RPBE + transition-state theory with a kT/h prefactor gives an unsaturated Ge bond with Ge_2Si back-bonds near the SiO₂/Si₀.₂₅Ge₀.₇₅(001) interface, Si₀.₂₅Ge₀.₇₅ being strain-free (0.5 Å into the Si0.25Ge0.75 from interface 2, total charge 0, reaction: Ge• + H2 → Ge-H + H) (remark: one path at one site in one model; the released atom ends up bonded, not free; more than one step, with one saddle converged; the same calculation in HSE06 missed its lab check) a log10 of the zero-point-corrected forward rate per second (at 125 °C) of -7.4 and a log10 of the zero-point-corrected forward rate per second (at 400 °C) of 1.1.